Computed values

Crystal & System & Functional & Remark & ΔE of reaction, isolated reactants to isolated products [eV] \\
\hline
threefold-coordinated Ga atom with one dangling bond and three N neighbours, near the interface between Si₃N₄ and the polar faces of GaN & 0.6 Å into the GaN from interface 1, the Ga face, (0001), of GaN against Si3N4, total charge 0, reaction: Ga• + HF → Ga-F + H & HISS & one path at one site in one model; an end point may not be fully relaxed; not checked against measurements & 0.12 \\
Ge dangling-bond center with three Ge-O back bonds near the interface of nitrided GeO₂ on (001)-oriented Ge & 5.1 Å into the amorphous GeO2 from interface 1, total charge 0, reaction: Ge• + HF → Ge-F + H & LC-ωPBE & one path at one site in one model; an end point may not be fully relaxed; not checked against measurements & 0.47 \\
threefold-coordinated Si atom with one dangling bond and three O neighbours, near the interface between SiO₂ and Si₀.₅Ge₀.₅(001) strained to the Si lattice & 3.6 Å into the amorphous SiO2 from interface 2, total charge 0, reaction: Si• + HF → Si-F + H & DFT-HSE06 & one path at one site in one model; not checked against measurements & -0.99 \\
Ga dangling bond with two As and one O back-bond near the Al₂O₃/Ga-terminated GaAs(001) interface & 0.8 Å into the GaAs from interface 1, the upper cation-terminated (001) face of GaAs against Al2O3, total charge 0, reaction: Ga• + H2 → Ga-H + H & LC-ωPBE & one path at one site in one model; not checked against measurements & 1.19 \\
a Ga dangling bond (backed by three N) near the interface of Si3N4 on the polar faces of Al0.25Ga0.75N & 0.6 Å into the Al0.25Ga0.75N from interface 1, the metal face, (0001), of Al0.25Ga0.75N against Si3N4, total charge 0, reaction: Ga• + H2 → Ga-H + H & r2SCAN+rVV10 & one path at one site in one model; an end point may not be fully relaxed; not checked against measurements & 1.09 \\
SiO2 on Si0.75Ge0.25(110) strained to Si & Si dangling bond (backed by three Si, a centre of the Pb family) near the interface, 0.9 Å into the Si0.75Ge0.25 from interface 1, total charge 0, reaction: Si• + HF → Si-F + H & RPBE & one path at one site in one model; not checked against measurements & 0.55 \\
threefold-coordinated C adatom atop a second-layer C, bonded to three Si and carrying a dangling bond, near the SiO₂/4H-SiC interface on the polar faces & 0.5 Å into the amorphous SiO2 from interface 1, the Si face, (0001), of 4H-SiC against SiO2, total charge 0, reaction: C• + HF → C-F + H & HISS & one path at one site in one model; an end point may not be fully relaxed; not checked against measurements & 1.19 \\